DFT results

## LiNb3O8 [Cm], at 8 GPa
HSE06+BSE results
E$_b$^exc of the direct-exciton ground state: 0.834 eV
n(589 nm) with excitonic effects: 2.249

## Lu$_2$B$_3$C [Imm2]
PET-OMAD-S (machine-learned potential) results
E$_f$: -0.53 eV per atom

## Sc-Re-Ni compound ScReNi$_4$ [F$\bar{4}$3m]
WC results
computed energy gap: 0.00 eV

## Ga$_2$GeSe [I$\bar{4}$2d]
HISS results
reciprocal of the direction-averaged inverse hole effective mass: 0.179 mₑ
shear modulus (VRH average): 39.94 GPa
polycrystalline Young's modulus (Hill): 99.34 GPa
second-order elastic constant C$_{11}$: 100.5 GPa
second-order elastic constant C$_{12}$: 48.69 GPa
second-order elastic constant C$_{13}$: 44.42 GPa

## tetragonal PbTiO$_3$ [P4mm], (110) plane strained biaxially by +3%
MACE-MPA-0 (machine-learned potential) results
remark: doubtful: it relaxed to a cell whose proportions differ from the given one's by over 8%
strain energy: 13.01 meV atom⁻¹
⟨σ$_∥$⟩ (tension positive): 4.622 GPa

## KYLuF$_7$ (potassium yttrium lutetium fluoride) [Amm2]
AM05 results
electron effective mass m*: 0.58 mₑ

## Hf-Ag-Zn compound HfAg$_2$Zn [Fm$\bar{3}$m]
GGA-PBEsol results
DOS within ~0.2 eV of E$_F$: 0.358 states/eV per atom
mean carrier speed at the Fermi energy: 6.280 10⁵ m/s
shear modulus (VRH average): 24.04 GPa
polycrystalline Young's modulus (Hill): 67.95 GPa
second-order elastic constant C$_{11}$: 136.4 GPa
second-order elastic constant C$_{12}$: 128.0 GPa

## C54 TiGe$_2$, (001) plane strained biaxially by +0.5%
HSE results
remark: without LO-TO splitting
top zone-centre optical mode: 322 cm⁻¹